DFT results

Compound & Case & Method & Remark & Result \\
\hline
dangling bond on a twofold-coordinated N atom (two Si neighbors) close to the SiO$_2$/Si$_3$N$_4$ interface & 3.7 Å deep in a-Si$_3$N$_4$, measured from interface 2 & TASK & one site in one model; the glass itself may hold the carrier; the defect moves or rebonds away from this site; the same calculation in HSE06 missed its lab check & (+2/0) charge transition level above the VBM of amorphous Si$_3$N$_4$ 0.06 eV \\
clean (-111) surface of monoclinic ZrO$_2$ & ordered monolayer of the phosphonic acid C8H19O3P (R-PO(OH)2 → RPO3H* + H*, R = octyl, H* on a surface anion), coverage 2.25 molecules nm⁻², 1 per surface cell & BEEF-vdW on rev-vdW-DF2 geometries & not checked against measurements; protons moved, so the layer isn't quite the equation's product & average reaction energy per adsorbate (uncoated surface and gas as reference, negative = favourable) -3.22 eV \\